r2SCAN meta-GGA run on ZB indium monoarsenide, germanium substitutional on arsenic (Ge_As), charge -1 finished: nearest-neighbor Ge–In distance (4 In atoms) = 2.59 Å